formula; case; functional; remark; net Mo atom uptake per ALD cycle at 100 °C [atoms/nm²]; net Mo atom uptake per ALD cycle at 200 °C [atoms/nm²]; net Mo atom uptake per ALD cycle at 300 °C [atoms/nm²]
thermal Mo ALD on Mo(110) with molybdocene dihydride pulsed first and H₂O second; doses: 10 Pa for 2 s then 100 Pa for 10 s, with 5 s purges; a mean-field microkinetic model on optB88-vdW//rev-vdW-DF2 (worse than guessing on published processes); "this model missed its lab check; the model has no sink for the precursor's carbon, so any that stays limits growth; saturation is unsure, as dense layers rebuild the surface; no growth of Mo, with solid C favoured; that may be false, as this functional puts deposition too far uphill"; 0.00; 0.00; 0.010